{"compound": "Mg2Ag3Zn", "space_group": "R-3m, no. 166", "method": "DFT (PBE)", "computed band gap [eV]": 0.0}
{"compound": "In2AlN3", "space_group": "P-3m1, no. 164", "system": "[11-20] axis strained uniaxially by +1.2%", "method": "DFT (PBE)", "computed band gap [eV]": 0.9}